DFT results

Crystal, Symmetry, Case, Theory, Calculated band gap [eV], lab value
Ag2PbO2, C2/c, +2.4% biaxial strain in the (010) plane, DD-PBE0, 2.3, -
rock-salt burnt lime, #225, ε_biax = -2% in the (110) plane, DFT-PBEsol, 3.4, "unstrained CaO (Fm-3m): band gap = 6.9 eV (direct, optical)"
trigonal V2Fe, #164, -, HISS, 0.0, -
Ta2VRu3Co3Pt3, P-1, -, DFT-PBEsol, 0.0, -